Computed values

Task: estimate the hybrid DFT (HSE06) result for a two-dimensional crystal of alpha-titanium(III) chloride (layer count 1) (remark: doubtful: this k-mesh is coarse for a metal).
Answer: electron affinity 4.33 eV

Task: estimate the DFT (PBE) result for the (010) surface of LiBC5 [Amm2] (11.5 Å film).
Answer: electron affinity 4.94 eV

Q: What does DFT (PBEsol) give for the (11-20) surface of Zn2SSe [P3m1] (3.9 Å film)?
A: The electron affinity is 3.19 eV.

In the lab, MgO (Fm-3m) shows an electron affinity of 1 eV.
Q: What does DFT-LDA give for a (11-20)-oriented surface of wurtzite magnesia (film thickness 9.9 Å)?
A: The electron affinity is 2.89 eV.